N12-SX gives a neutral Ga-site vacancy (V_{Ga}) in monoclinic NaGaAs [C2/m, No. 12] (36-atom cell) a computed maximum bandgap in the neighbourhood of the Fermi energy of 0.557 eV. DD-r²SCANH gives As substituting for Se (As_{Se}) in tetragonal Mg2CuGaSe4 [I-42m, No. 121] (1 in 20) a computed maximum bandgap in the neighbourhood of the Fermi energy of 1.250 eV, a computed energy separation between the highest filled and lowest empty states of 1.103 eV, a M_tot per cell of 1 Bohr magnetons and a largest local magnetic moment (spin contribution) of 0.284 Bohr magnetons.